Calculated properties

CoHf2Sb (P21/m) by r²SCAN → DOS within ~0.4 eV of E_F 0.587 states/eV per atom
SnNb2SiAs2 (P21/m), SL with (m, n) = (2, 2) by PBEsol → cell volume per atom 17.6 Å^3/atom
LaCoGa2Bi (P4/mmm) by HSE06 → calculated energy band gap 0.00 eV
NbMoN (P4/nmm) by r²SCAN → heat of formation -0.93 eV per atom